CaRh2O6 [P-31m] / MACE-MPA-0 (machine-learned potential) / B$_0$ 93 GPa
PbCu$_2$O$_3$ [Cmmm] / MACE-MPA-0 (machine-learned potential) / B$_0$ 81 GPa
Hf$_3$W$_3$Ge$_2$Si [P$\bar{6}$2m] / MACE-MPA-0 (machine-learned potential) / B$_0$ 204 GPa
YGeBi [Cmcm] / DFT-PBEsol / B$_0$ 69 GPa
Cu$_2$GaAsSe$_4$ [I$\bar{4}$2m] / PET-OMat-S (machine-learned potential) (remark: doubtful: the cell is unstable against strain in DFT) / B$_0$ 58 GPa
CsRb$_2$TeF [P4/mmm] / DFT-r2SCAN / B$_0$ 20 GPa
MgAgCu$_2$ [I$\bar{4}$m2] / PET-OMAD-S (machine-learned potential) / B$_0$ 100 GPa
Fe2Ni2Ga [R-3m] / SevenNet-0 (machine-learned potential) / B$_0$ 141 GPa
Hf$_2$TaC$_2$N [I4mm] / DFT-PBEsol / B$_0$ 289 GPa
MgScAuPt [P4mm] / DFT-PBEsol / B$_0$ 113 GPa
AgAl7 [Pmmm] / EAM (force field) / B$_0$ 86 GPa
HgZn$_3$Te$_3$S [Cm] / Stillinger-Weber (force field) / B$_0$ 63 GPa
NaLiV$_2$S$_4$ [P$\bar{3}$m1] / DFT-PBEsol / B$_0$ 85 GPa
V$_2$Mo$_3$ [R$\bar{3}$m] / MACE-MPA-0 (machine-learned potential) / B$_0$ 280 GPa
Hf$_3$VC$_4$ [Pm$\bar{3}$m] / DFT-PBEsol / B$_0$ 261 GPa
CdSiF$_6$ [R$\bar{3}$] / PET-MAD-S 1.6+D3(BJ) (machine-learned potential) / B$_0$ 34 GPa
In$_4$GaAs$_3$Sb$_2$ [Cm] / SevenNet-l3i5+D3(BJ) (machine-learned potential) / B$_0$ 49 GPa
ZrAgGa [C2/m] / SevenNet-0 (machine-learned potential) / B$_0$ 109 GPa
AgTlTe [Pnma] / DFT-r2SCAN / B$_0$ 39 GPa
ZrTiC$_2$ [P$\bar{3}$m1] / PET-OMat-S (machine-learned potential) / B$_0$ 230 GPa
BaRhPO$_6$ [P312] / DFT-PBEsol / B$_0$ 119 GPa
CsCuSe [Cmcm] / MACE-MPA-0 (machine-learned potential) (remark: doubtful: the cell is unstable against strain in DFT) / B$_0$ 13 GPa
ScMoSnN [P$\bar{6}$m2] / DFT-PBEsol / B$_0$ 152 GPa
Ga$_3$AlBAs$_5$ [Imm2] / PET-OMAD-S (machine-learned potential) / B$_0$ 74 GPa